Simulation summary

formula  space group  case  functional  remark  isotropic ¹¹⁵In hyperfine coupling a [MHz]  axial ¹¹⁵In hyperfine coupling b (A∥ = a + 2b) [MHz]
indium gallium zinc oxide  P2/m  zinc antisite on the gallium site, Ga and Zn ordered in rows, charge 0, spin 1/2, about Cs symmetry, nucleus: In with 6 O at 2.15 to 2.25 Å, 3.15 Å from the atom with the most spin  r²SCAN on HSE06 geometries  the isotropic part lacks core polarization  -18.7  -0.34
bixbyite In2O3  Ia-3  F on O's site next to interstitial F, charge +1, spin 1/2, about C1 symmetry, nucleus: In with 5 O at 2.10 to 2.23 Å and 1 F at 2.16 Å, 2.23 Å from the atom with the most spin  PBEsol on HSE06 geometries  the isotropic part lacks core polarization  -107  4.27